{"formula": "orthorhombic TaPd2", "sg": "Cmcm", "xc": "PBEsol", "calculated band gap [eV]": 0.00}
{"formula": "rhombohedral ordered MnS0.25Te0.75", "sg": "R3m", "xc": "PET-OMat-S (machine-learned potential)", "remark": "not the ground state", "lowest optical phonon at the zone centre (negative if imaginary) [cm⁻¹]": 21.39}
{"formula": "hexagonal PdAgO2", "sg": "P63/mmc", "xc": "r2SCAN+rVV10", "volume [Å³/atom]": 13.3}
{"formula": "ScAgAl", "sg": "Amm2", "xc": "optB88-vdW", "calculated band gap [eV]": 0.00}